First-principles data

DFT (r2SCAN) run on orthorhombic CuAsTe3(100) slab in Cmc21, No. 36, 8.5 Å thick film finished: surface energy = 0.1 J/m^2
HISS+SOC run on tetragonal VHfTaC3(100) slab in I4mm, No. 107, 4.7 Å thick film (remark: doubtful: it includes the strain energy of another functional's geometry) finished: surface energy = 3.6 J/m^2
DFT (PBEsol) run on hexagonal InSnSb(11-20) slab in P63mc, No. 186, 6.4 Å thick film finished: surface energy = 0.4 J/m^2
DFT-LDA run on cubic MgAgSn(110) slab in F-43m, No. 216, 13.7 Å thick film (remark: doubtful: it includes the strain energy of another functional's geometry) finished: surface energy = 0.9 J/m^2